r²SCAN+rVV10 gives the Rb3SmP2S8 (1 0 -2) surface in No. 4 (outermost layer S, subsurface 2 S, from the bulk band edges) (remark: 4f levels left out) a CBM depth below vacuum of 2.7 eV.

HSE gives the SrGa2As2 (0 0 1) surface in No. 10 (outermost layer Ga, subsurface As and Sr, from the bulk band edges) a CBM depth below vacuum of 2.7 eV.